Computed values

compound, case, functional, upward displacement of the AlF after 220.71 fs [Å], upward displacement of the AlF after 282.82 fs [Å], upward displacement of the AlF after 351.47 fs [Å], upward displacement of the AlF after 429.93 fs [Å]
initially clean Al(111) with 10.9 F atoms added per nm², "recoil ejection of AlF from the surface, kick along the outward normal to the group AlF as a whole with ligands that it shared with its neighbours, which has 6 Al-Al and 1 F-Al bonds to the surface and whose Al lies 4.28 Å below the highest atom, 0.83 nm² cell at 0 K, one trajectory after a recoil of 4.375 eV", r²SCAN molecular dynamics, 3.51, 4.02, 4.51, 5.01